Calculated properties

When tetragonal Ag10Zn2AsP [I4/mmm] is calculated with DFT (LDA) (remark: doubtful: it includes the strain energy of another functional's geometry), the ΔE_mix vs. P4/mmm Ag5ZnP and P4/mmm Ag5ZnAs is 1.323 meV per atom.